Computed values

Formula  Symmetry  observed  Method  Result
NiTaTe5  Cmcm, No. 63  -  r2SCAN+rVV10  ρ_calc 7.80 g/cc; E_compound − E_competing phases -21 meV per atom; atomization energy per atom 4.01 eV/atom; DOS(EF) 0.27 per eV per atom
BaCa6O17P4  R-3m, No. 166  -  r2SCAN  ρ_calc 3.54 g/cc; E_compound − E_competing phases -22 meV per atom; atomization energy per atom 5.88 eV/atom
Nb2Bi2PbO9  Cmc2_1, No. 36  -  r2SCAN  ρ_calc 8.04 g/cc; E_compound − E_competing phases 0 meV per atom; atomization energy per atom 5.43 eV/atom
MgFe2O(AsO4)2  Pnma  -  r2SCAN+U  ρ_calc 4.13 g/cc; E_compound − E_competing phases 66 meV per atom
AlSiP3  Pnma, No. 62  -  r2SCAN  ρ_calc 2.76 g/cc; E_compound − E_competing phases 12 meV per atom; atomization energy per atom 4.06 eV/atom
cubic perovskite ZrBaO3  -  density 6.26 g/cm³ (pycnometry)  r2SCAN  ρ_calc 6.16 g/cc; E_compound − E_competing phases -53 meV per atom
B3 BeSe  -  density 4.315 g/cm³ (sphalerite), cohesive energy 725 kJ/mol (heats of formation)  r2SCAN+rVV10  ρ_calc 4.28 g/cc; atomization energy per atom 4.24 eV/atom
La2Ru3Ge5  Ibam  -  r2SCAN  ρ_calc 8.40 g/cc; E_compound − E_competing phases 14 meV per atom; atomization energy per atom 5.30 eV/atom; DOS(EF) 0.18 per eV per atom
In8Ag16B8SeS31  P1, No. 1  -  r2SCAN  ρ_calc 4.86 g/cc; E_compound − E_competing phases 26 meV per atom; atomization energy per atom 3.71 eV/atom
Nd3HoO6  R-3  -  r2SCAN  ρ_calc 6.95 g/cc; E_compound − E_competing phases -3 meV per atom
ZnRhTi  P-3m1, No. 164  -  r2SCAN  ρ_calc 8.30 g/cc; E_compound − E_competing phases 26 meV per atom; atomization energy per atom 4.51 eV/atom; DOS(EF) 0.46 per eV per atom
CaNi2P2  I4/mmm  -  r2SCAN  ρ_calc 5.17 g/cc; E_compound − E_competing phases -43 meV per atom; atomization energy per atom 4.56 eV/atom; DOS(EF) 0.41 per eV per atom